Computed values

Calculations on Al2Se5 (C2/m, monoclinic) with HSE06 + SOC yield an intrinsic thermopower along the most conductive direction at 900 K of -469 μV/K, a zero-doping Seebeck coefficient at 900 K in the second most conductive principal direction of -367 μV/K and an intrinsic S at T = 900 K along the principal axis with the smallest σ of -140 μV/K.
With HSE06, we obtain for PrZn3P3 (P6_3/mmc, hexagonal) an intrinsic Seebeck coefficient at 300 K of -44 μV/K.
With r2SCAN + SOC, we obtain for K5AuAs2 (P6_3/mmc, hexagonal) (remark: The undoped crystal's own electrons and holes change the coefficient by 10 μV/K or more up to 10¹⁸ per cm³ at 600 K and up to 10¹⁹ at 900 K, and the second set's often at heavier doping and lower temperature too. Those values, of which some even have their sign reversed, hang on the gap, and on giving electrons and holes the same relaxation time. r2SCAN usually makes a gap too narrow. HSE06 gives these bands a gap of 1.00 eV) an undoped thermopower at 600 K with ∇T along a of -493 μV/K, an undoped thermopower at 900 K with ∇T along a of -338 μV/K, a thermoelectric power of the undoped crystal parallel to the c axis at 600 K of -598 μV/K and a thermoelectric power of the undoped crystal parallel to the c axis at 900 K of -420 μV/K.
With HSE06 + SOC, we obtain for YbB6 (ytterbium hexaboride) (Pm-3m, cubic) an intrinsic Seebeck coefficient at 300 K of -38 μV/K, an intrinsic Seebeck coefficient at 600 K of -54 μV/K and an intrinsic Seebeck coefficient at 900 K of -74 μV/K.